Simulation summary

* amorphous form of InGaZnO4, In atom (with a share of the trapped electrons; neighbours O at 2.20, 2.25, 2.41 and 2.44 Å; nearest metal Zn at 2.67 Å; 2.06 Å from the defect) at an O vacancy holding one H (charge -1; as H on metal; the missing O was bonded to 2 In, 1 Ga and 1 Zn; nearest metals In at 2.1 Å, Ga at 2.1 Å, Zn at 2.2 Å, In at 2.3 Å and Zn at 3.3 Å): HSE06 on r2SCAN geometries (remark: such values missed their lab check, which had only other elements; a learned potential made the glass; it may ionize in a larger cell; metals trap two of the electrons, and in HSE06 such forms are almost never as stable as charge +1) nuclear quadrupole interaction constant C_Q(¹¹⁵In) -278 MHz, quadrupole asymmetry parameter η 0.56